First-principles data

Crystal & Case & Method & Remark & C 1s binding energy (referenced to the Fermi level, calibrated to one measured line) [eV] \\
\hline
clean Ir(111) & C atom (in C10H9Co2O4; bonded to O and Co, and to Ir of the surface; one of 2 alike) of reacted dicobalt hexacarbonyl tert-butylacetylene (split into C10H9Co2O4 (on Ir), 2 × CO (on Ir) and H (on Ir)), coverage 0.63 × 10¹⁴ cm⁻² & RPBE ΔSCF on r²SCAN+rVV10 geometries & its lab check passed, but had no case like this; other products may be lower & 285.50 \\